Simulation summary

layered hexagonal (held flat) GaN with Sc on 8.33% of the cation sites, clamped to the wurtzite phase's (0001) plane at 0% biaxial strain, one quasi-random Ga44Sc4N48 cell; DFT (PBEsol) (remark: not checked against measurements); a 3.210 angstrom; cell length c 5.028 angstrom
cleavage of hydrogen from surface-bound AlH(CH3)Br, with Al(CH3)Br and H both staying adsorbed, on Al3Ta(110) terminated by aluminum; optB88-vdW//rev-vdW-DF2 (remark: the same calculation in rev-vdW-DF2 missed its lab check; the top lies below the separated reactants or products); barrier height from the adsorbed reactant to the transition state 0.48 eV; transition-state energy relative to the gas-phase reactant -1.54 eV
amorphous SiO2 with 4.1 OH per nm², reaction O-Si(SiCl3)Cl2* + H2O → O-Si(SiCl3)Cl(OH)* + HCl (co-reactant's ligand exchange; following O-H* + Si2Cl6 → O-Si(SiCl3)Cl2* + HCl; the grafted Si is bonded to one O of the surface; SiCl3 = trichlorosilyl), 1.45 nm² cell; ωB97M-V//r2SCAN+rVV10 (remark: r2SCAN+rVV10 missed its lab check on barriers; a higher saddle may lie on the way; one patch of a glass that a learned potential made); forward reaction barrier from the adsorbed state 0.65 eV; relative energy of the transition state (zero = separated reactants) 0.17 eV; reverse activation energy from the adsorbed products 0.63 eV
gas-phase abstraction from HfCl4 by SiH3 to form HfCl3 and SiH3Cl; ωB97X-D3(BJ); change in entropy from reactants to products at 298 K and 1 bar 13.0 J/(mol K); ZPE contribution to the enthalpy of reaction 9.0 kJ mol⁻¹
amorphous InGaZnO4 of low density (5.24 g/cm³), In atom (neighbours O at 2.06, 2.13, 2.17, 2.18, 2.28 and 2.42 Å; nearest metal In at 3.28 Å; 4.45 Å from the defect) at an O vacancy (charge +1; the missing O was bonded to 2 In and 2 Zn; nearest metals In at 1.8 Å, In at 2.1 Å, Zn at 2.2 Å, Zn at 2.3 Å and Ga at 3.4 Å); DFT (r2SCAN) (remark: a learned potential made the glass; this form is never the stable one in HSE06); s contribution to the local spin moment in the PAW sphere 0.002 electrons; α minus β p-electron population in the atom's PAW sphere 0.002 electrons; d component of the site-projected spin magnetisation (PAW sphere) 0.001 electrons
Re [P63/mmc], Cu migration by the vacancy mechanism, on Re's site, paired with a vacancy of Re; DFT (r2SCAN) (remark: not checked against measurements); 3D migration barrier 1.76 eV; highest saddle-point energy for solute jumps, relative to the most stable solute–vacancy pair 1.66 eV; vacancy–solute binding energy, positive for attraction 0.09 eV
aqueous reaction with reactants H2O2 and SiH2(OH)(SiH2PH2) and products H2O and SiH2(OH)(OSiH2PH2), undissociated molecules at 1 mol/L in pure water, no explicit solvent; ωB97M-V/SMD//B3LYP-D4 (remark: checked against only a few measurements); ΔG_rxn at 25 °C -535.8 kJ mol⁻¹; E_el(products) − E_el(reactants) -554.1 kJ mol⁻¹
substitutional fluorine impurity (F_O) in amorphous In-Ga-Zn-O of composition In:Ga:Zn = 2:3:1, mean over sites, Fermi level at the conduction band minimum, against ½F2 and ½O2; DD-PBE0 (remark: a learned potential made the glass; not checked against measurements); formation energy in charge state +1 -0.22 eV
free pair of neutral zinc and iridium atoms, lowest electronic state found, relative to the separate atoms; scalar-relativistic Hartree-Fock (remark: not checked against measurements); interatomic potential at 0.8 Å 455.7 eV; interatomic potential at 0.9 Å 275.1 eV
clean (111) surface of iridium, aniline adsorbed, 1.02 nm² cell; r2SCAN+rVV10; closest approach of the molecule's C to any surface Ir atom 2.15 angstrom; closest approach of the molecule's N to any surface Ir atom 2.20 angstrom; Δd/d_0 of the molecule's most elongated C-C bond upon adsorption 7 %; total Bader charge of the adsorbed molecule -0.09 e
wurtzite AlN with Nd on 16.7% of the cation sites, stress-free, one quasi-random Al40Nd8N48 cell; DFT (r2SCAN); ε_11^S (static, ⊥ c) 10.17; ε_∥(0) for E ∥ c at fixed strain 12.07
gaseous GeF2(OH)2, name: difluorodihydroxygermane; binary-encounter-Bethe (BEB) theory on Hartree-Fock orbitals with an ωB97M-V threshold (remark: not checked against measurements); total EI cross section (15 eV) 0.0923 Å²; total EI cross section (20 eV) 0.930 Å²; total EI cross section (30 eV) 3.30 Å²; total EI cross section (50 eV) 5.88 Å²; total EI cross section (70 eV) 6.95 Å²; total EI cross section (100 eV) 7.41 Å²
pristine ruthenium (0001) substrate, Ta atom (bonded to 5 F, and to Ru of the surface) of intact adsorbed TaF5, coverage 0.99 per nm²; PBEsol ΔSCF on r2SCAN+rVV10 geometries (remark: not checked against measurements; less sure for a transition metal in a compound); XPS chemical shift of Ta 4f7/2 vs. Ta bonded to 5 F in TaF5(g) (adsorbate-free surface work function added) -4.79 eV
3C-silicon carbide [#216], Gd atom occupying a C lattice site (Gd_{C}), charge +3, Gd relaxed off the site; DFT (r2SCAN); gadolinium–silicon separation (2 closest Si atoms neighbouring Gd or its initial position) 2.43 angstrom; Gd–Si stretching force constant for the 2 nearest Si atoms among the neighbors of Gd and of its initial site 14.9 eV/Å²; gadolinium–carbon separation (4 closest C atoms neighbouring Gd or its initial position) 2.54 angstrom; Gd–C stretching force constant for the 4 nearest C atoms among the neighbors of Gd and of its initial site 3.3 eV/Å²; interatomic distance between Gd and the 3rd through 4th nearest of the silicon atoms neighboring it or its unrelaxed position 2.79 angstrom; k_stretch(Gd–Si) for the 3rd–4th closest Si to Gd among those adjacent to it or to its initial site 6.5 eV/Å²
amorphous indium zinc oxide with an atomic In:Zn ratio of 5:1, In atom (bonded to 6 O; to 5 O without the defect; 3.80 Å from the defect) at an O vacancy holding two H (charge 0; as two H on metals; the missing O was bonded to 3 In; nearest metals In at 2.0 Å, In at 2.1 Å, In at 2.3 Å, In at 2.8 Å and In at 3.3 Å); LAK on r2SCAN geometries (remark: such values missed their lab check, which had only other elements; a learned potential made the glass); ¹¹⁵In C_Q 252 MHz
hydroxylated m-HfO2(001) at a bridging OH coverage of 7.6 nm⁻², C atom (in C6H17HfN2O; bonded to 2 H, N and C; one of 2 alike) of the adsorbed product of the step O-Hf(NEtMe)3* + H2O → O-Hf(NEtMe)2(OH)* + HNEtMe (earlier: Hf(NEtMe)4 binds at O-H and loses NEtMe as HNEtMe), coverage 0.95 per nm²; HSE06 ΔSCF on r2SCAN+rVV10 geometries (remark: its lab check passed, but had no case like this; the product may have lower forms); C 1s XPS binding energy referred to the vacuum level of the surface before adsorption and calibrated to a single measured peak 290.38 eV